{"formula": "gaseous Te(tBu)Cl", "case": "name: (tert-butyl)chlorotellurium", "xc": "ωB97M-V//ωB97X-D3(BJ)", "remark": "not checked against measurements", "vertical ionization energy [eV]": 8.07, "adiabatic ionization energy [eV]": 7.99, "vertical electron affinity [eV]": 0.30, "adiabatic electron affinity [eV]": 1.49, "anion vertical detachment energy [eV]": 2.57}